First-principles data

HISS gives FePd2Rh (I-4m2) a computed band gap of 0.00 eV.

PBEsol gives Hf2BiScBa2O9 (Cmmm) (remark: doubtful) an orientationally averaged effective hole mass (harmonic average) of 1.578 m0.

r²SCAN+rVV10 predicts that ZnSnSSe (P3m1) (+3% biaxial strain in the (0001) plane) (remark: doubtful: two programs disagree under rev-vdW-DF2) has a total energy per atom referenced to zero strain of 15.28 meV atom⁻¹.

PBEsol gives La2Hf2O5Se2 (I4/mmm) (+0.75% biaxial strain in the (001) plane) an average electron effective mass of 0.58 m0.